Simulation summary

With hybrid DFT (HSE06), we obtain for tin on the yttrium site (Sn_Y) in cubic Y2O3 (Ia-3, cubic) (charge -2, spin 1/2, on the Y site with 6 O at a mean 2.28 Å, about C3 symmetry) (remark: this charge is never the stable one) a combined contribution of all oxygen atoms to the net spin magnetisation of 0.37 electrons, a combined contribution of all tin atoms to the net spin magnetisation of 0.43 electrons and a combined contribution of all yttrium atoms to the net spin magnetisation of 0.20 electrons.